Calculated properties

r²SCAN with spin–orbit coupling predicts that PtP2S6 in C2 has a valence spin splitting of 120 meV and a conduction spin splitting of 57 meV.